First-principles data

formula, symmetry, case, theory, remark, result
monoclinic HfO2, P21/c, "Ru on Hf's site, net spin 3 μB at charge +1 and 2 μB at charge 0", DFT-r2SCAN, "the host also self-traps holes; such barriers missed their lab check, and real ones can be far lower", "ΔE_b for hole capture, q = 0 (classical, from potential energy curves along the configuration coordinate) 0.18 eV; Marcus-theory energy barrier to hole capture, initial charge 0 0.15 eV"
4H-SiC, P63mc, "interstitial Co, net spin 2 μB at charge +1 and 1 μB at charge 0, in a metastable form at charge +1", HISS, "one charge is never the lowest (negative U); from an extrapolated curve; such barriers missed their lab check, and real ones can be far lower", "ΔE_b for hole capture, q = 0 (classical, from potential energy curves along the configuration coordinate) 1.70 eV"
diamond cubic silicon, Fd3̄m, "gold–tellurium defect pair (Au_Si–Te_Si), net spin 2 μB at charge +1 and 1 μB at charge 0", DFT-HSE06, "the spin is unsure; from an extrapolated curve; such barriers missed their lab check, and real ones can be far lower", "ΔE_b for electron capture, q = +1 (classical, from potential energy curves along the configuration coordinate) 0.49 eV; ΔE_b for hole capture, q = 0 (classical, from potential energy curves along the configuration coordinate) 0.17 eV"
wurtzite gallium nitride, -, "silicon–vacancy defect pair (Si_Ga–v_N), net spin 1 μB at charge +1 and 0 μB at charge 0", DFT-HSE06, "the pair isn't bound at some charges; such barriers missed their lab check, and real ones can be far lower", "ΔE_b for electron capture, q = +1 (classical, from potential energy curves along the configuration coordinate) 0.08 eV; Marcus barrier for conduction-band electron capture by the +1 charge state 0.06 eV; ΔE_b for hole capture, q = 0 (classical, from potential energy curves along the configuration coordinate) 1.47 eV; Marcus-theory energy barrier to hole capture, initial charge 0 1.10 eV"
α-quartz SiO2, P3221, "Ir on Si's site, net spin 2 μB at charge +1 and 3 μB at charge 0, in a metastable form at charge +1", HISS, "from an extrapolated curve; such barriers missed their lab check, and real ones can be far lower", "ΔE_b for hole capture, q = 0 (classical, from potential energy curves along the configuration coordinate) 0.15 eV"
IGZO (InGaZnO₄), P2/m, "zinc-on-indium antisite defect (Zn_In), with its cations ordered, on the In site with 6 O neighbours at a mean 2.19 Å, net spin 2 μB at charge +1 and 1 μB at charge 0", HISS, "one vibration describes it poorly; such barriers missed their lab check, and real ones can be far lower", "ΔE_b for electron capture, q = +1 (classical, from potential energy curves along the configuration coordinate) 1.72 eV"
β-Si3N4, P63/m, "Rh on Si's site, net spin 0 μB at charge +1 and 1 μB at charge 0", HISS, "such barriers missed their lab check, and real ones can be far lower", "ΔE_b for hole capture, q = 0 (classical, from potential energy curves along the configuration coordinate) 0.14 eV; Marcus-theory energy barrier to hole capture, initial charge 0 0.10 eV"
β-gallium oxide, C2/m, "oxygen divacancy (v_O–v_O), on the O site with 3 Ga neighbours at a mean 1.91 Å and the O site with 3 Ga neighbours at a mean 1.87 Å, net spin 1 μB at charge +3 and 0 μB at charge +2, in a metastable form at charge +3", DFT-r2SCAN, "one charge is never the lowest (negative U); the pair isn't bound at some charges; one charge would lose its carrier to a band; from an extrapolated curve; such barriers missed their lab check, and real ones can be far lower", "ΔE_b for electron capture, q = +3 (classical, from potential energy curves along the configuration coordinate) 0.58 eV; Marcus barrier for conduction-band electron capture by the +3 charge state 0.73 eV"
monoclinic zirconia, -, "mercury atom occupying a zirconium lattice site (Hg_Zr), net spin 1 μB at charge +1 and 0 μB at charge 0, in a metastable form at charge +1", DFT-r2SCAN, "the host also self-traps holes; from an extrapolated curve; such barriers missed their lab check, and real ones can be far lower", "ΔE_b for hole capture, q = 0 (classical, from potential energy curves along the configuration coordinate) 0.02 eV; Marcus-theory energy barrier to hole capture, initial charge 0 0.03 eV"
zinc-blende SiGe, -, "boron–vacancy defect pair (B_Ge–v_Si), an ordered alloy, net spin 2 μB at charge -1 and 1 μB at charge -2", HISS, "the spin is unsure; the pair isn't bound at some charges; from an extrapolated curve; such barriers missed their lab check, and real ones can be far lower", "ΔE_b for electron capture, q = -1 (classical, from potential energy curves along the configuration coordinate) 0.00 eV"
diamond-cubic Ge, Fd-3m, "vacancy of Ge next to interstitial H, net spin 0 μB at charge -1 and 1 μB at charge -2", HISS, "the spin is unsure; such barriers missed their lab check, and real ones can be far lower", "ΔE_b for electron capture, q = -1 (classical, from potential energy curves along the configuration coordinate) 0.34 eV; Marcus barrier for conduction-band electron capture by the -1 charge state 0.48 eV"